- amorphous InGaZnO$_4$ bearing 6.9 OH groups per square nanometer, C atom (in C5H14NOSn; bonded to 3 H and N; one of 2 alike) of the adsorbed product of the step O-Sn(iPr)(NMe2)2* + H2O → O-Sn(iPr)(NMe2)(OH)* + HNMe2 (earlier: Sn(iPr)(NMe2)3 binds at O-H and loses NMe2 as HNMe2), coverage 0.86 per nm²: r²SCAN ΔSCF on r²SCAN+rVV10 geometries (remark: not checked against measurements; one small patch, and a learned potential made the glass; the surface is metastable, as it has a lower form; the product may have lower forms) core-level C 1s binding-energy shift (relative to C bonded to 3 H and N in gaseous Sn(iPr)(NMe2)3) -0.36 eV, initial-state part of the C 1s shift (relative to C bonded to 3 H and N in gaseous Sn(iPr)(NMe2)3) 0.47 eV, final-state (screening) part of the C 1s shift (relative to C bonded to 3 H and N in gaseous Sn(iPr)(NMe2)3) -0.83 eV
- gaseous c-C5H10, name: cyclopentane: binary-encounter-Bethe (BEB) theory on G0W0 levels//ωB97X-D3(BJ) (remark: not checked against measurements) E(σ$_{max}$) for electron-impact ionization 72 eV
- amorphous oxide with a metal composition of In:Ga:Zn = 4:1:1, Zn atom (neighbours O at 1.94, 1.94, 2.00 and 2.11 Å; nearest metal In at 2.97 Å), defect-free, quenched sample 6: HSE06 ΔSCF on r²SCAN geometries (remark: not checked against measurements; a learned potential made the glass) ΔBE(Zn 2p) relative to the Zn mean in the defect-free film 0.17 eV
- shorted thin-film capacitor of wurtzite-structured GaN(0001) with N-terminated VN(111) as top and bottom electrodes, 8 cation planes thick, rock-salt VN strained to fit the film, abrupt single-domain model, planes counted from the interface that the polarization points away from: r²SCAN+rVV10 (remark: not checked against measurements; an electrode reconstructed) out-of-plane polar cation–anion displacement δ$_z$ in cation plane 7 0.64 Å, out-of-plane polar cation–anion displacement δ$_z$ in cation plane 8 0.66 Å
- dissociation of adsorbed CH$_3$CH(CH$_3$)OH into adsorbed CH$_3$C(CH$_3$)OH and H on Cl-precovered Rh(111) (6.0 Cl atoms per nm²), 1.01 nm² cell: RPBE//rev-vdW-DF2 (remark: the barrier may be too high, as the path starts above the reactants' lowest state; the barrier may be too low, as DFT didn't follow the whole path; the reactant is unbound in this method, so this means little) E$_a$ from the adsorbed reactant 1.15 eV
- *NH$_3$ → *NH$_2$ + *H on the Si/Ti-terminated Ti$_5$Si$_3$(0001) facet: harmonic transition-state theory on optB88-vdW//rev-vdW-DF2 (remark: the same calculation in rev-vdW-DF2 missed its lab check on barriers; the program warned about an electronic state) log₁₀ of the forward rate constant k$_f$ (s⁻¹) at 200 °C 6.6, log₁₀ of the forward rate constant k$_f$ (s⁻¹) at 300 °C 7.6, log₁₀ of the forward rate constant k$_f$ (s⁻¹) at 400 °C 8.4, lg(k$_{rev}$/s⁻¹) at 300 °C, site-normalised, unit coverages -7.5, log10 of the reactive sticking probability at 300 °C 0.0
- SiO$_2$ on Si$_{0.75}$Ge$_{0.25}$(110) coherently strained to Si, Si dangling bond (backed by three Si, a centre of the Pb family) with Sb in place of the Si near the interface, 0.8 Å into the Si0.75Ge0.25 from interface 2: DFT-HSE06 (remark: one site in one model; shallow levels aren't counted) q (E$_{VBM}$ ≤ E$_F$ ≤ E$_{CBM}$, Si$_{0.75}$Ge$_{0.25}$) 0.00 e
- amorphous Ga-Zn oxide (Ga:Zn = 1:2), Ga atom (bonded to 4 O; 3.08 Å from the defect) at an O vacancy holding two H (charge 0; as two H on metals; the missing O was bonded to 1 Ga and 3 Zn; nearest metals Zn at 2.0 Å, Ga at 2.2 Å, Zn at 2.3 Å, Zn at 2.3 Å and Ga at 3.3 Å): DFT-r2SCAN (remark: not checked against measurements; a learned potential made the glass; with the core hole its sign may differ) Ga 1s binding energy shift without final-state effects, relative to the Ga average in the defect-free film -0.08 eV, Ga 1s binding energy shift without final-state effects, relative to the same atom in the absence of the defect -0.15 eV